{"compound": "InGaAl2Se6", "space_group": "Cm", "method": "SCAN", "remark": "doubtful", "directionally averaged hole effective mass (harmonic mean) [mₑ]": 0.754}
{"compound": "trigonal CdHg2ZnS4", "space_group": "#156", "method": "r²SCAN+rVV10", "directionally averaged hole effective mass (harmonic mean) [mₑ]": 0.210}
{"compound": "orthorhombic SrO4Cl2", "space_group": "#68", "system": "freestanding sheet, layer number N = 1", "method": "PBEsol+D3", "directionally averaged hole effective mass (harmonic mean) [mₑ]": 3.185}
{"compound": "Sc3GaAlN5", "space_group": "Imm2", "method": "r²SCAN+D3(BJ)-ATM", "directionally averaged hole effective mass (harmonic mean) [mₑ]": 0.442}
{"compound": "monoclinic YScTa2O8", "space_group": "#3", "method": "r²SCAN", "remark": "doubtful", "directionally averaged hole effective mass (harmonic mean) [mₑ]": 2.798}
{"compound": "KNaPdS2", "space_group": "Cmc21", "method": "HISS", "directionally averaged hole effective mass (harmonic mean) [mₑ]": 1.490}
{"compound": "rhombohedral BaLaNO", "space_group": "#160", "method": "PBEsol", "directionally averaged hole effective mass (harmonic mean) [mₑ]": 1.065}
{"compound": "rhombohedral RbK4CuSb2", "space_group": "#166", "method": "SCAN+rVV10", "directionally averaged hole effective mass (harmonic mean) [mₑ]": 0.919}
{"compound": "monoclinic Bi4S2TeSeCl4", "space_group": "#8", "method": "rev-vdW-DF2", "directionally averaged hole effective mass (harmonic mean) [mₑ]": 1.097, "formation energy referenced to the P3m1 phases of Bi2STeCl2 and Bi2SSeCl2 [meV atom⁻¹]": 1.001}
{"compound": "rhombohedral Sn3S4Se2", "space_group": "#146", "method": "LDA", "remark": "doubtful", "directionally averaged hole effective mass (harmonic mean) [mₑ]": 0.593}
{"compound": "tetragonal Ba2UMnS4O2", "space_group": "#139", "method": "SOGGA", "remark": "doubtful: the gap is so narrow that the bands may be inverted", "directionally averaged hole effective mass (harmonic mean) [mₑ]": 1.648}
{"compound": "monoclinic CaPb2Br6", "space_group": "#12", "method": "r²SCAN+rVV10", "remark": "doubtful", "directionally averaged hole effective mass (harmonic mean) [mₑ]": 1.509}